Calculated properties

- MgLaCuP2 in P3m1, No. 156, biaxial ε_∥ = -1.6%, (11-20) plane: DFT-LDA atomic volume 19 Å3/atom
- MnNi7 in Fm-3m, No. 225: HSE06 hybrid DFT atomic volume 11 Å3/atom